orthorhombic Ag$_{2}$InF$_{5}$ in No. 63
functional: r2SCAN + SOC
remark: The undoped crystal's own electrons and holes change the coefficient by 10 μV/K or more up to 10¹⁸ per cm³ at 900 K, and the second set's often at heavier doping and lower temperature too. Those values hang on the gap, and on giving electrons and holes the same relaxation time. r2SCAN usually makes a gap too narrow. HSE06 gives these bands a gap of 2.94 eV; The holes are so heavy that they may hop rather than move in bands, which the calculation assumes
equilibrium electron-hole pair density of the undoped crystal at 900 K: 2.2e+16 cm⁻³

PbSb2O6-type CaSb$_{2}$O$_{6}$
functional: DFT-r2SCAN
Frohlich constant for electrons: 1.77
polaron binding energy E$_{pol}$ (electron): 120 meV
m*$_{pol}$ (electron): 0.58 m₀
valence-band Fröhlich constant: 5.52
average LO phonon energy: 66 meV

orthorhombic CaYRh$_{2}$Zn in No. 44
functional: DFT-r2SCAN
average vibrational frequency of the calcium atoms: 182 cm^-1
average vibrational frequency of the yttrium atoms: 118 cm^-1
average vibrational frequency of the rhodium atoms: 112 cm^-1
average vibrational frequency of the zinc atoms: 149 cm^-1

orthorhombic BaAl$_{2}$O$_{4}$ in No. 40
functional: DFT-r2SCAN
powder SHG coefficient: 0.66 pm/V
maximum SHG coefficient d for parallel pump and harmonic polarizations: 1.05 pm/V
Miller coefficient: 0.101 pm/V